Calculated properties

Q: What does rev-vdW-DF2//r²SCAN+rVV10 give for the reaction HfCl4 → HfCl3* + Cl* at a full inhibitor layer of benzenethiol (bound by PhSH → C6H5* + S* + ½ H2; 1.9 per nm²) on bare (0001) face of ruthenium (1.57 nm² cell) (remark: not checked against measurements; a higher saddle may lie on the way; from a constrained structure, not a true saddle; the inhibitors move aside, over an unknown barrier)?
A: The energy of the transition state with respect to the separated reactants is 0.07 eV, the transition-state energy relative to the adsorbed state is 0.50 eV and the shift of the transition-state energy by the inhibitor, inhibited less uninhibited surface, each at its best site is 2.39 eV.

Q: What does rev-vdW-DF2//r²SCAN+rVV10 give for the reaction [C6H4N3]* + Ru(tmm)(CO)3 → [C6H4N3]Ru(tmm)(CO)2* + CO (Ru(tmm)(CO)3 = tricarbonyl(trimethylenemethane)ruthenium) at a full inhibitor layer of benzotriazole (bound by benzotriazole + OH* → C6H4N3* + H2O; 2.1 per nm²), less one molecule per cell, on amorphous SiO2 with 4.1 OH per nm² (1.45 nm² cell) (remark: not checked against measurements; a lower path may exist; an unconfirmed saddle; one patch of a glass that a learned potential made; the reference layer relaxed to a lower form; the slab has a lower form)?
A: The energy of the transition state with respect to the separated reactants is 1.43 eV and the transition-state energy relative to the adsorbed state is 2.09 eV.